[r2SCAN] Ge9C [Imm2, orthorhombic], (100) surface plane, thickness t = 5.8 Å: surface energy σ = 1.03 J/m2
[revTPSS] HfSiC2 [Pmc21, orthorhombic], (010) surface plane, thickness t = 12.4 Å: EA = 3.31 eV
[PBEsol] Mg3ZnIn [C2/m]: average DOS within approximately ±0.4 eV of the Fermi level = 0.387 states/eV per atom
[HSE06] Ga6PAs2Sb3 [P3m1, trigonal], Sb_P[0], 48 atoms per supercell: calculated gap between the highest occupied and lowest unoccupied levels = 0.144 eV
[PET-OMAD-S (machine-learned potential)] ordered Ga0.8Al0.2Sb [I-4, tetragonal]: single-crystal elastic constant C44 = 35.54 GPa, ν_VRH = 0.266, empirically estimated Vickers hardness = 4.071 GPa, polycrystalline longitudinal sound velocity = 3.990 km s⁻¹, v_t (polycrystal) = 2.255 km s⁻¹, Debye temperature from elastic wave velocities = 244.0 K
[mTASK] intermetallic La5Ni2Al [Fmmm, orthorhombic]: average DOS within approximately ±0.4 eV of the Fermi level = 0.810 states/eV per atom
[PBEsol] SrPuO4 [R-3m], Nb substituting for Pu, 1 in 4: cell spin magnetic moment = 5 Bohr magnetons, maximum local spin moment = 2.273 Bohr magnetons
[HSE06] Cs2MgPbAsP [Pmm2, orthorhombic]: calculated electronic band gap = 0.00 eV
[r2SCAN] CsIrS2 (cesium iridium sulfide) [P63/mmc, hexagonal], Cu_i[0], 32 atoms per supercell: calculated largest spacing between adjacent energy levels near the Fermi level = 1.162 eV, calculated gap between the highest occupied and lowest unoccupied levels = 0.000 eV
[LDA] intermetallic Sr2PdSn3 [Fmmm, orthorhombic], Li_Pd, substitution level 1/4: average DOS within approximately ±0.4 eV of the Fermi level = 0.419 states/eV per atom
[HSE06] Pd2Ge (palladium germanide) [I4/mmm, tetragonal], Vac_Ge[0], 24 atoms per supercell: average DOS within approximately ±0.4 eV of the Fermi level = 0.260 states/eV per atom
[mTASK] Sr2H2BrI [P4mm], neutral Br interstitial, 24-atom cell: cell spin magnetic moment = 1 Bohr magnetons, maximum local spin moment = 0.088 Bohr magnetons